Calculated properties

r²SCAN+rVV10 run on a free-standing (111) film of 8 cation layers cut from polar orthorhombic (Pca21) ZrO2, polar axis c, with 4 H2O taken up on each face and 1 × (H⁺ taken off on the positive face and H⁺ added on the negative face) per 46 Å² cell (remark: not checked against measurements) finished: mean bond distance to the cations for 2-coordinate OH on the positively polarised face = 2.28 Å, mean Bader charge of μ_2-OH on the face at the positive end of the polarization = -0.71 e, mean bond distance to the cations for 3-coordinate OH on the positively polarised face = 2.29 Å, mean Bader charge of μ_3-OH on the face at the positive end of the polarization = -0.69 e, average bond length of H2O coordinated to 1 cation on the positively polarized surface = 2.36 Å, average QTAIM charge of H2O with 1 cation neighbor at the surface with positive polarization charge = 0.01 e
r²SCAN+rVV10 run on freestanding Hf0.5Zr0.5O2 membrane with (111) faces and 5 cation layers, derived from the monoclinic P21/c polymorph, Hf/Zr alternating plane by plane, after adsorption of 6 H2O per side per 49 Å² cell (remark: not checked against measurements; some molecules are loosely bound and turn easily; sensitive to the arrangement of H) finished: average bond length of OH bonded to 2 cations on the surface with the lower vacuum level = 2.13 Å, mean q_Bader of OH bound to 2 cations (face with lower E_vac) = -0.68 e, mean Bader charge of H2O bound to no cations (at the face with the lower vacuum level) = 0.00 e, mean bond length of H2O with 1 nearest-neighbour cation at the face of lower vacuum energy = 2.30 Å, ⟨q_Bader⟩ for H2O coordinated by 1 cation on the lower-E_vac surface = 0.00 e
r²SCAN+rVV10 run on freestanding HfO2 membrane with (100) faces and 6 cation layers, derived from the monoclinic P21/c polymorph, after adsorption of 1 H2O per 27 Å² on each of the two surfaces (remark: not checked against measurements) finished: avg. M–OH bond length (surface OH, bound to 2 cations) = 2.10 Å, average Bader charge on surface OH groups coordinated to 2 metal atoms = -0.65 e